In3GaSe3S (No. 156); PBE+D3(BJ); a-axis lattice constant: 3.923 angstrom; lattice constant c: 16.55 angstrom
HfWC, (11-20) film, about 8 Å thick; vdW-DF-cx; E_vac − E_F: 3.66 eV
(11-20) CsCd4As3 surface (No. 166), 6.7-Å-thick slab; r2SCAN; surface energy γ: 0.43 J/m^2
(0 0 1) fcc indium metal surface, 11.7-Å-thick slab; PBEsol; surface energy γ: 0.45 J/m^2 [experimental value: In (I4/mmm): mean surface energy = 0.63 J/m² (generally measured just below the melting point)]
2H-vanadium(IV) sulfide, nanosheet, 2-layer stack; PBE+D3(BJ); cleavage energy: 0.58 J/m^2
Zn4PbGe3O8, sheet; PBE; average nearest-neighbor distance ⟨d_NN⟩: 2.036 angstrom; geometric thickness (center to center of the outermost atoms): 1.662 angstrom; a-axis lattice constant: 7.750 angstrom; Pb–neighbour distance averaged over the 4 closest atoms: 2.412 angstrom; Ge–neighbour distance averaged over the 4 closest atoms: 2.118 angstrom
CoFe (No. 65); LDA; magnetic moment: 2.07 Bohr magnetons per atom [experimental value: CoFe (Pm-3m): saturation moment per atom = 2.42 μB (ordered alloy)]
InSn (C2/m), (010) surface, 8.5 Å film; WC; E_vac − E_F: 3.85 eV